Computed values

ZrTi3O8 (C222) by DFT (PBEsol) => calculated widest gap near the Fermi level 2.262 eV, calculated gap between filled and empty levels 2.262 eV
SrSbSe<sub>3</sub>, nanosheet by DFT (PBE) => electron affinity 4.74 eV